DFT results

At the DFT (r2SCAN) level, Sc$_3$CuSi$_2$ (Pnma) shows a bulk modulus K of 93 GPa.
According to DFT (r2SCAN), Y$_4$GeN$_3$ (P6$_3$/mmc) has a bulk modulus K of 133 GPa.